DFT-HSE06 gives ordinary Zn–O bond in the vicinity of the interface of amorphous SiO₂ on amorphous InGaZnO₄ (0.6 Å into the amorphous SiO2 from interface 1, total charge 0, reaction: among the atoms of Zn-O + NH3, a step that breaks In-O, In-O, Zn-O, Zn-O, Zn-O, Si-N and N-H and forms In-O, Zn-N, Zn-O, Zn-N and O-H) (remark: one path at one site in one model; may include a change elsewhere in the stack; not checked against measurements) a formation energy of the initial state from the neutral site and gas-phase NH₃ of -0.48 eV and an E_FS − E(site⁰) − E(NH₃, gas) of 1.95 eV.